Computed values

hafnium silicate (HfSiO4) [No. 216], neutral Hf-site vacancy (V_Hf), supercell of 24 atoms by HSE06@PBE → computed highest occupied to lowest unoccupied eigenvalue gap 3.008 eV, net spin magnetization integrated over the cell 4 Bohr magnetons, maximum local spin moment 0.482 Bohr magnetons